Calculated properties

When Rb5Al4Si4 (space group Cmmm) is calculated with PBEsol, the shear elastic modulus is 4 GPa and the elastic modulus (E) is 10 GPa.
When a neutral vacant Mg site (Va$_\text{Mg}$) in MgSi$_5$P$_2$ (space group P$\bar{4}$m2) is calculated with r2SCAN, the change in net spin moment caused by a single vacancy is 0.00 Bohr magnetons.
When In$_4$Ga$_3$O$_{13}$As (space group R$\bar{3}$) is calculated with r2SCAN+rVV10, the density is 6.59 g cm⁻³, the formation energy ΔE$_{cp}$ relative to the most competing phases is 80 meV atom⁻¹ and the cohesive energy is 4.70 eV per atom.
When Dy$_{14}$In$_2$O$_{25}$ (space group P1) is calculated with r2SCAN, the density is 8.12 g cm⁻³ and the formation energy ΔE$_{cp}$ relative to the most competing phases is 32 meV atom⁻¹.
We ran HSE06 on cubic CdTe and found that its computed minimum vertical gap between the valence and conduction bands is 1.51 eV and its computed E$_g$ (with SOC) is 1.21 eV. Experiment gives CdTe (F-43m) a band gap of 1.43 eV (zincblende, 298 K) and a band gap of 1.5 eV (bulk).
When NaLiMgSnSe4 (space group I-4) is calculated with r2SCAN+rVV10, the volume is 26.9 A^3/atom.
We ran r2SCAN on CuPd$_2$Hf (space group I4/mmm) and found that its computed energy gap is 0.00 eV.
When TiSc$_2$CO$_2$ (space group P6$_3$/mmc) is calculated with r2SCAN, the ΔH$_f$ is -2.25 eV per atom.